Compound	Symmetry	Functional	Remark	Energy of mixing ΔE_mix (reference states: SnNi₂Se₃ and SnNi₂S₃, both in space group P3̄m1) [meV per atom]
Sn₂Ni₄SeS₅	No. 8	rev-vdW-DF2	doubtful: it includes the strain energy of another functional's geometry	2.349